1. Ag3AsO4 in P-43n, (100) surface, ending in half a plane of Ag over 2 O: r²SCAN outer atoms move out from slab middle (Ag) -0.58 Å
2. SrSi7N10 in Pc, (010) surface, ending in N over Sr, 2 Si and 2 N: r²SCAN outer atoms move out from slab middle (N) -0.02 Å
3. Pd2Mg5 (10-10) surface in P6_3/mmc, a half layer of Mg termination above Mg: r²SCAN outer atoms move out from slab middle (Mg) -0.07 Å
4. AlMg4Y5 (1 0 1) surface in P4/mmm, YMg termination above YMg and YAl: r²SCAN outer atoms move out from slab middle (Mg) 0.17 Å, outer atoms move out from slab middle (Y) -0.30 Å